Simulation summary

At the DFT-HSE06 level, a N-vacancy complex (N_Si–V_Si) in Si (charge 0, spin 1/2, about Cs symmetry, nucleus: Si with 3 Si at 2.36 to 2.48 Å, 3.65 Å from the atom with the most spin, mean of 2 alike) shows a net unpaired spin inside the atomic Voronoi polyhedron of 0.031 electrons, a s-orbital spin population in the atom's PAW sphere of 0.004 electrons, a p-orbital spin population in the atom's PAW sphere of 0.005 electrons and an atomic d spin population ρd (PAW sphere) of 0.003 electrons.
At the PBEsol on HSE06 geometries level, the As-H pair (As_Si–H_i) in 4H-SiC (P63mc, hexagonal) (4H polytype, charge +1, spin 1/2, on the quasi-cubic site of Si, about Cs symmetry, nucleus: Si with 4 C at 1.87 to 1.89 Å, 3.04 Å from the atom with the most spin, mean of 2 alike) (remark: this charge is never the stable one) shows a net unpaired spin inside the atomic Voronoi polyhedron of 0.020 electrons.
At the PBEsol on HSE06 geometries level, S at the N position in beta-Si3N4 (charge -2, spin 1/2, on the N site with 3 Si at a mean 1.74 Å, about C1 symmetry, nucleus: Si with 3 N at 1.79 to 1.80 Å and 1 S at 2.21 Å, with the most spin) (remark: this charge is never the stable one) shows a net unpaired spin inside the atomic Voronoi polyhedron of 0.312 electrons.
At the PBEsol on HSE06 geometries level, F on O's site next to interstitial H in monoclinic HfO2 (P21/c) (charge +1, spin 1/2, on the O site with 3 Hf at a mean 2.08 Å, about C1 symmetry, nucleus: Hf with 7 O at 2.03 to 2.29 Å, 3.53 Å from the atom with the most spin) (remark: this charge is never the stable one) shows a net unpaired spin inside the atomic Voronoi polyhedron of 0.018 electrons.